Within HSE06+D3, ordered In₀.₁₂₅Ga₀.₈₇₅Te₀.₃₇₅Se₀.₆₂₅ (space group P3m1) ((0001)-plane biaxial strain: -3%) is found to have a (0001) out-of-plane strain of 1.439 %.
RuPrNaH₆ (space group P4₂/mmc) was studied in PET-OMat-S (machine-learned potential), where its G_VRH equals 26.87 GPa, its Hill-averaged Young's modulus equals 69.16 GPa, its maximum zone-centre phonon frequency ω_max of the modelled cell equals 1794 1/cm, its relative energy E_rel (reference: F-43m ordering) equals 16.07 meV/atom, its ν_VRH equals 0.287 and its polycrystalline P-wave velocity equals 4.391 km/s.